Simulation summary

- Ca4AsS2Cl [I4/mmm]: PET-OMAD-S (machine-learned potential) lowest optical phonon at the zone centre (negative if imaginary) 97.02 cm⁻¹
- LaCu2BiO2Se2 [Cmm2]: SevenNet-0 (machine-learned potential) lowest optical phonon at the zone centre (negative if imaginary) 39.63 cm⁻¹
- C10H4Cl4N2O2 [C2/c], pressure: 4.5 GPa: r²SCAN+D3(BJ) lowest optical phonon at the zone centre (negative if imaginary) 34.22 cm⁻¹
- V3Cr2Al intermetallic [P4/mmm]: DFT-HSE06 lowest optical phonon at the zone centre (negative if imaginary) 113.5 cm⁻¹
- HfPdCuIn [F-43m]: PET-OMat-S (machine-learned potential) lowest optical phonon at the zone centre (negative if imaginary) 105.9 cm⁻¹
- KVS2O8 [C2/m]: PET-OMat-S (machine-learned potential) lowest optical phonon at the zone centre (negative if imaginary) 59.51 cm⁻¹
- LiMgPtBi intermetallic [F-43m]: MACE-MPA-0 (machine-learned potential) lowest optical phonon at the zone centre (negative if imaginary) 70.83 cm⁻¹
- LaIrAl6 intermetallic [P4/mmm]: SevenNet-0 (machine-learned potential) lowest optical phonon at the zone centre (negative if imaginary) 51.65 cm⁻¹